Computed values

Within r²SCAN+D3(BJ)-ATM, ordered AgAlS₀.₅Se₁.₅ (space group C2) is found to have a calculated Eg of 1.97 eV.
ordered Sc₀.₂₅Ga₀.₂₅Al₀.₅N (space group Pmm2) (+2% biaxial strain in the (001) plane) was studied in DD-RSH-CAM, where its calculated Eg equals 4.54 eV.